At the r2SCAN+rVV10 level, AlAgBr2Cl2 (P1) shows an electron effective mass for density of states calculations of 0.40 m0, an effective density of states in the conduction band at room temperature of 6.4e+18 cm^-3, a CB1–CB2 separation of 1.83 eV, an effective mass of a hole (m*_h) of 4.5 m0, a hole density-of-states effective mass of 5.2 m0 and an effective valence band density of states (300 K) of 3e+20 cm^-3.
According to r2SCAN+rVV10, C11H14O8 (P21) has an electron occupation of the 2p subshell per carbon atom of 2.5, a mean energy of the filled carbon 2p states measured from the valence band edge of -4.98 eV, an electron occupation of the 1s subshell per hydrogen atom of 0.7, a mean energy of the filled hydrogen 1s states measured from the valence band edge of -4.66 eV, an electron occupation of the 2p subshell per oxygen atom of 4.4 and a mean energy of the filled oxygen 2p states measured from the valence band edge of -3.64 eV.
At the r2SCAN+U shifted to the HSE06 gap level, CrKF4 (Cmcm) shows a refractive index at 589 nm for light polarized along a of 1.46, an index of refraction for b-polarized light (589 nm) of 1.50 and a real part of the refractive index for E ∥ c at 589 nm of 1.47.
According to r2SCAN+rVV10, Bi2AuCs (P2/m) has a N(E_F) including spin-orbit coupling of 0.32 per eV per atom.
According to r2SCAN meta-GGA, In2Cu2Ca (C2/m) has a bare conduction-electron plasma energy E_p of 5.69 eV, a lowest bare plasma energy over all polarisations of 5.38 eV, a lowest plasmon energy ħω_pl of 11.29 eV, a −Re(ε)/Im(ε) at a wavelength of 633 nm of 0.83, a solar absorptance at zero transmittance of 33 % and a daylight transmission at 10 nm thickness of 37 %.
At the r2SCAN+U shifted to the HSE06 gap level, Mg(VO)2(PO4)2 (C2/m) shows a direct absorption onset at α = 1 μm⁻¹ of 3.82 eV, a calculated onset energy in excess of the band gap E_g of 0.09 eV, a direct absorption onset at α = 10 μm⁻¹ of 6.59 eV, an α at 589 nm (direct transitions only) of 0.00 per μm and an ideal solar cell efficiency η (thickness L = 0.5 μm, direct absorption) of 0.2 %.
According to HSE06 hybrid DFT, PdNiY2O6 (C2/m) has a magnitude of the largest Ni magnetic moment within atomic spheres of 1.65 μ_B.
According to r2SCAN meta-GGA, MgCo4Ge6 (I-42m) has an optical reflectivity R at 450 nm of 48 %, an optical reflectivity R at 550 nm of 48 %, an optical reflectivity R at 633 nm of 46 % and an optical reflectivity R at 650 nm of 46 %.
At the r2SCAN+rVV10 level, C13H9ClO2 (P-1) shows a C44 of 3.0 GPa, a C55 of 7.2 GPa, a C66 of 3.9 GPa, a C14 of -0.7 GPa, a C15 of 0.7 GPa and a C16 of -1.4 GPa.
At the r2SCAN meta-GGA level, YSc2Rh3 (P4/mmm) shows an ε″ (interband, 3 eV) of 7.0 and an ε″ (interband, 5 eV) of 12.
At the r2SCAN+U level, SnNiLi2O4 (I-4m2) shows an electron band mass of 0.44 m0.
At the r2SCAN+rVV10 level, CuSbTe (Pnma) shows an ε″ (interband, 3 eV) of 16 and an ε″ (interband, 5 eV) of 9.8.